Simulation summary

compound, symmetry, system, functional, remark, m_e* [mₑ]
rhombohedral Ge4SnSiN8, "R3m, No. 160", -, vdW-DF-C09, -, 0.26
massicot (lead(II) oxide), -, -, PBE+D3(BJ), -, 0.32
orthorhombic W2S3Se, "Pmn2_1, No. 31", -, PBE+D3(BJ), doubtful, 0.48
W2MoO9, P-3m1, -, GGA-PBEsol, doubtful: the gap is so narrow that the bands may be inverted, 0.22
triclinic Na2CuW2O8, "P-1, No. 2", -, GGA-PBE, doubtful, 1.33
tetragonal Ba2ZrTiO6, "P4mm, No. 99", -, r²SCAN, -, 0.68
monoclinic W2SSe3, "C2/m, No. 12", "2D sheet, 2L", rev-vdW-DF2, doubtful, 0.52
monoclinic Mg2SnSiN4, "Pc, No. 7", -, GGA-PBE, -, 0.26
monoclinic GeSn2S3Se3, "Cm, No. 8", "2D sheet, 1-layer", rev-vdW-DF2, -, 0.34
ScAlTaVO8, I-4, -, LDA+U, -, 1.05
rhombohedral Pb5S3SeTe, "R3m, No. 160", -, GGA-PBEsol, doubtful: the gap is so narrow that the bands may be inverted, 0.12
monoclinic WMoS2Te2, "Cm, No. 8", "2D sheet, 1-layer", LDA, doubtful, 0.63
rhombohedral In2TeSe, "R3m, No. 160", "2D sheet, 2L", r2SCAN+D3(BJ), -, 0.17
Ga2TeSe, P63mc, "sheet, 1 layer", rev-vdW-DF2, -, 0.15
rhombohedral InScAl2O6, "R3, No. 146", -, GGA-PBEsol, -, 0.41
monoclinic MgCdZnO3, "C2/m, No. 12", -, GGA-PBEsol, -, 0.20
Ga2Al2SbAs3, Fmm2, -, GGA-PBE, doubtful, 0.13
orthorhombic In5GaAl2P6Sb2, "Fmm2, No. 42", -, SCAN, -, 0.08
trigonal ScAlB2N4, "P3m1, No. 156", -, LDA, -, 1.23
monoclinic ScGa2Al3N6, "C2/m, No. 12", -, GGA-PBEsol, doubtful, 0.63
cubic Cs2PbSnCl6, "Fm-3m, No. 225", -, r²SCAN, -, 0.24
hexagonal InGaSe2, "P6_3mc, No. 186", "2D sheet, 3L", PBE+D3(BJ), -, 0.14
orthorhombic CuInHfO4, "Imma, No. 74", -, LDA, -, 0.58
SnGeSi4O12, C2, -, GGA-PBE, -, 0.78